First-principles data

formula, symmetry, case, theory, remark, result
copper gallium selenide CuGaSe2, P3m1, constrained to the CuInSe2 lattice, r2SCAN meta-GGA, -, mean nearest-neighbor separation 2.449 Å; average distance from the Ga site to its 4 nearest neighbors 2.543 Å
Ga1 La1 O1 Se2, Aem2, -, DFT (PBEsol), -, density 6.063 g/cm3; mean nearest-neighbor separation 2.361 Å; a 12.53 Å; unit-cell parameter b 5.717 Å; c-axis length 5.852 Å; average distance from the Ga site to its 6 nearest neighbors 2.737 Å
Ge3 Lu4 S4 Si1, I-42m, -, MACE-MPA-0 (machine-learned potential), -, ΔH_f -1.29 eV per atom
Cd3 Se1 Te2, Cmc21, -, HSE06 hybrid DFT, doubtful: it includes the strain energy of another functional's geometry, ΔH_mix relative to CdSe (P63mc) and CdTe (P63mc) 6.247 meV atom⁻¹
SrZn2O3, Cmmm, -, DFT (PBEsol), -, m_e* 0.32 m_0
Al2BAs3, P3m1, -1% uniaxial strain along [0001], r2SCAN meta-GGA, without LO-TO splitting, top zone-centre optical mode 645 cm-1
Zr-Pt-Ni-Ga compound Zr3Pt2NiGa3, P-62m, -, rev-vdW-DF2, doubtful: it includes the strain energy of another functional's geometry, ΔH_f -0.89 eV per atom
Cl2 F1 Pb1, I4/mmm, -, HSE06 hybrid DFT, -, computed E_gap 1.62 eV
Ir-Ni-Ga compound Ir2NiGa, P4/mmm, -, PBEsol+SOC, -, density of states within about 0.2 eV of the Fermi energy 0.787 states/eV per atom
Ag1 B2 Li1 O4, I-4, -, MACE-MPA-0 (machine-learned potential), -, ΔH_f -1.93 eV per atom
CoNi7, Fm-3m, -, DFT (PBEsol), -, a 6.927 Å; density 9.390 g/cm3; mean nearest-neighbor separation 2.449 Å
As1 B3 N2, P3m1, pressure: 6 GPa, rev-vdW-DF2, -, density of states within about 0.2 eV of the Fermi energy 0.084 states/eV per atom